Calculated properties

Pd2Si in P-62m, bismuth substituting for palladium, lowest-energy inequivalent site, rich limits bounded by the elemental phases or spontaneous vacancy formation, competing compounds not considered
functional: RPBE on r2SCAN geometries
remark: not checked against measurements
defect formation energy of dissolved Bi, Pd-rich chemical potentials, bulk Bi reference: 2.14 eV
defect formation energy of dissolved Bi, Si-rich chemical potentials, bulk Bi reference: 1.15 eV

MoC in P-6m2, Ir on Mo's site, rich limits set by the pure elements or spontaneous vacancies, ignoring other compounds
functional: RPBE on r2SCAN geometries
remark: not checked against measurements
defect formation energy of dissolved Ir, Mo-rich chemical potentials, bulk Ir reference: 1.50 eV
defect formation energy of dissolved Ir, C-rich chemical potentials, bulk Ir reference: 1.13 eV